{"compound": "ScTaInC", "space_group": "P63mc", "system": "with +0.8% equibiaxial strain applied parallel to (0001)", "method": "PBEsol", "D(E) averaged from about 0.4 eV below to about 0.4 eV above EF [states/eV per atom]": 0.317}
{"compound": "NbW2MoS8", "space_group": "P-6m2", "system": "As_S center (site 1 of 4), 1 of 24 replaced", "method": "optB88-vdW", "remark": "doubtful", "D(E) averaged from about 0.4 eV below to about 0.4 eV above EF [states/eV per atom]": 0.281}
{"compound": "In2Cu", "space_group": "Fm-3m", "system": "neutral In vacancy, 24-atom cell", "method": "PW91", "D(E) averaged from about 0.4 eV below to about 0.4 eV above EF [states/eV per atom]": 0.392}
{"compound": "Pt2GeSi", "space_group": "Pmc21", "method": "r²SCAN", "D(E) averaged from about 0.4 eV below to about 0.4 eV above EF [states/eV per atom]": 0.228}
{"compound": "La3Al11", "space_group": "C2/m", "system": "V_Al^{0} center (10-fold site), 28-site supercell", "method": "PBEsol", "D(E) averaged from about 0.4 eV below to about 0.4 eV above EF [states/eV per atom]": 0.368}
{"compound": "NaLiBa6N2", "space_group": "P-6m2", "method": "r²SCAN", "D(E) averaged from about 0.4 eV below to about 0.4 eV above EF [states/eV per atom]": 0.719}
{"compound": "ZrTa2C3", "space_group": "P-3m1", "system": "V_Zr^{0} center, 24-site supercell", "method": "PBEsol", "D(E) averaged from about 0.4 eV below to about 0.4 eV above EF [states/eV per atom]": 0.262}
{"compound": "ScZn12", "space_group": "C2/m", "system": "V_Zn^{0} center (14-fold site), 26-site supercell", "method": "r²SCAN", "D(E) averaged from about 0.4 eV below to about 0.4 eV above EF [states/eV per atom]": 0.276}
{"compound": "W2MoGeSi5", "space_group": "P1", "system": "Pb_Ge center, 1 of 4 replaced", "method": "PBEsol", "D(E) averaged from about 0.4 eV below to about 0.4 eV above EF [states/eV per atom]": 0.155}
{"compound": "half-Heusler NiMnSb", "space_group": "F-43m", "method": "PBEsol", "D(E) averaged from about 0.4 eV below to about 0.4 eV above EF [states/eV per atom]": 0.304, "spin polarisation in the vicinity of the Fermi level [%]": 65.73, "largest atomic spin magnetic moment [μB]": 3.617, "lab value": "ordered moment 3.85 μB (half-Heusler, for Mn, spin moment only, XMCD sum rules)"}
{"compound": "SnSi", "space_group": "I-4m2", "method": "rSCAN", "D(E) averaged from about 0.4 eV below to about 0.4 eV above EF [states/eV per atom]": 0.362, "alloy formation energy referenced to the I41/amd phases of tin and silicon [meV atom⁻¹]": 192.2}
{"compound": "ReCoP", "space_group": "Pnma", "method": "WC", "D(E) averaged from about 0.4 eV below to about 0.4 eV above EF [states/eV per atom]": 0.815}
{"compound": "Pt2Mo-type VNi2", "space_group": "Immm", "system": "Pt_Ni center, 25% Pt doping", "method": "MS2", "D(E) averaged from about 0.4 eV below to about 0.4 eV above EF [states/eV per atom]": 0.773}
{"compound": "WSi3C4", "space_group": "P3m1", "system": "Al_Si center (site 3 of 6), 16.7% Al doping", "method": "RPBE", "D(E) averaged from about 0.4 eV below to about 0.4 eV above EF [states/eV per atom]": 0.281}
{"compound": "Sn2Ge2S4TeSe3", "system": "2D sheet", "method": "PBE", "D(E) averaged from about 0.4 eV below to about 0.4 eV above EF [states/eV per atom]": 0.167, "mixing energy relative to isostructural SnGeS2Se2 and SnGeS2Te2 sheets [meV atom⁻¹]": -2.136}
{"compound": "CaCuP", "space_group": "P63/mmc", "system": "S_P center, 1 of 8 replaced", "method": "PBEsol", "D(E) averaged from about 0.4 eV below to about 0.4 eV above EF [states/eV per atom]": 0.316}
{"compound": "Pb2CGe", "space_group": "P-4m2", "method": "PBE+D3(BJ)", "D(E) averaged from about 0.4 eV below to about 0.4 eV above EF [states/eV per atom]": 0.360}
{"compound": "NbWS4", "space_group": "Pmmn", "method": "PBE", "remark": "doubtful", "D(E) averaged from about 0.4 eV below to about 0.4 eV above EF [states/eV per atom]": 0.425}
{"compound": "GeSi4C", "space_group": "P3m1", "system": "neutral Ge vacancy, 24-atom cell", "method": "PBEsol", "D(E) averaged from about 0.4 eV below to about 0.4 eV above EF [states/eV per atom]": 0.218}
{"compound": "TiWCP", "space_group": "P-6m2", "system": "S_P center (next to 6 Ti), 1 of 8 replaced", "method": "PBE", "D(E) averaged from about 0.4 eV below to about 0.4 eV above EF [states/eV per atom]": 0.397}
{"compound": "Hf3TiN4", "space_group": "Pm-3m", "method": "PBEsol", "D(E) averaged from about 0.4 eV below to about 0.4 eV above EF [states/eV per atom]": 0.376, "E_mix (ref. HfN and TiN, both Fm-3m) [meV atom⁻¹]": 22.81}
{"compound": "IrCoCu2Al4", "space_group": "Cmm2", "system": "Ir_Cu^{0} center, 32-site supercell", "method": "r²SCAN", "remark": "doubtful", "D(E) averaged from about 0.4 eV below to about 0.4 eV above EF [states/eV per atom]": 0.193}
{"compound": "PdPb2", "space_group": "I4/mcm", "system": "Zn_Pd center, 1 of 8 replaced", "method": "PBE", "D(E) averaged from about 0.4 eV below to about 0.4 eV above EF [states/eV per atom]": 0.464}
{"compound": "Hf6Al2CN", "space_group": "C2/m", "method": "r2SCAN+D3(BJ)", "D(E) averaged from about 0.4 eV below to about 0.4 eV above EF [states/eV per atom]": 0.485}
{"compound": "Pb3Si2C", "space_group": "I-4m2", "method": "LDA", "D(E) averaged from about 0.4 eV below to about 0.4 eV above EF [states/eV per atom]": 0.220}
{"compound": "MoRu", "space_group": "P-6m2", "system": "V_Mo^{0} center, biaxial ε∥ = +1.6% on (0001), 36 atoms/cell", "method": "PBE", "D(E) averaged from about 0.4 eV below to about 0.4 eV above EF [states/eV per atom]": 1.046}
{"compound": "NbMoS2Se2", "space_group": "P-6m2", "system": "S_Se^{0} center, 24-site supercell", "method": "PBE+D3(BJ)", "remark": "doubtful", "D(E) averaged from about 0.4 eV below to about 0.4 eV above EF [states/eV per atom]": 0.412}
{"compound": "D023 ZrAl3", "space_group": "I4/mmm", "method": "TPSS", "D(E) averaged from about 0.4 eV below to about 0.4 eV above EF [states/eV per atom]": 0.270}
{"compound": "CoNiFe14N4", "space_group": "I4/mmm", "method": "r²SCAN", "D(E) averaged from about 0.4 eV below to about 0.4 eV above EF [states/eV per atom]": 0.674, "spin polarisation in the vicinity of the Fermi level [%]": -74.47, "largest atomic spin magnetic moment [μB]": 3.084}
{"compound": "Pt3In7", "space_group": "Im-3m", "system": "Ga_In center (7-fold site), 7.14% Ga doping", "method": "r2SCAN+rVV10", "remark": "doubtful", "D(E) averaged from about 0.4 eV below to about 0.4 eV above EF [states/eV per atom]": 0.272}
{"compound": "RuO2", "space_group": "P42/mnm", "system": "F substituting for O, 1 in 16", "method": "PBEsol", "remark": "doubtful: the average over energy may be far from the value at the Fermi level itself, and can even change the other way", "D(E) averaged from about 0.4 eV below to about 0.4 eV above EF [states/eV per atom]": 0.620}
{"compound": "HfNbZr2Ti2N6", "space_group": "Pm", "method": "PBE", "D(E) averaged from about 0.4 eV below to about 0.4 eV above EF [states/eV per atom]": 0.416}